Computed values

Crystal	Space group	System	Theory	Remark	Surface energy [J/m2]
(110)-oriented Hf2TaAu surface	P4/mmm, #123	4.7 Å film	r²SCAN	-	1.95
(001)-oriented Ta2WGe3Si3 surface	C2, #5	19.8 Å film	r²SCAN	-	1.93
(11-20)-oriented SnGe3S2Se2 surface	R3m, #160	9.8 Å film	r²SCAN	doubtful: it includes the strain energy of another functional's geometry	0.22
(10-11)-oriented Ta7Cr6 surface	R-3m, #166	8.4 Å film	MACE-MPA-0 (machine-learned potential)	-	2.60
(100)-oriented MoPt3 surface	I4/mmm, #139	5.8 Å film	mBEEF	doubtful: it includes the strain energy of another functional's geometry	2.56
(11-20)-oriented Cd2Zn3S2Se3 surface	R3m, #160	6.0 Å film	PBEsol	-	0.40
(100)-oriented ZrSnS4 surface	P21, #4	18.7 Å film	r²SCAN	-	0.46
ScCuB	Cmcm	(100) surface, 6.8 Å film	PET-MAD-S 1.6 (machine-learned potential)	-	2.33